compound	symmetry	functional	result
Sc-Ga-Al compound Sc$_{2}$GaAl$_{2}$	Amm2, No. 38	DFT-r2SCAN	interband part of Im ε(ω) at a photon energy of 3 eV 15; interband part of Im ε(ω) at a photon energy of 5 eV 10
bismuth neptunium oxide (Bi$_{6}$NpO$_{12}$)	R$\bar{3}$, No. 148	r2SCAN shifted to the HSE06 gap	energy at which direct absorption first reaches 1 per micrometre 3.60 eV; calculated onset energy in excess of the band gap E$_{g}$ 0.43 eV; energy at which direct absorption first reaches 10 per micrometre 3.92 eV; direct-transition absorption coefficient α(589 nm) 0.00 per μm; ideal solar cell efficiency for a 0.5 μm thick absorber with direct absorption only 1.0 %